Computed values

When Al₄CuNi₃ (No. 47) is calculated with r2SCAN, the reflectance at 589 nm is 46.15 %, the real refractive index (589 nm) is 3.185, the 589 nm extinction coefficient is 2.478, the real refractive index (193 nm) is 1.496 and the 193 nm extinction coefficient is 2.317.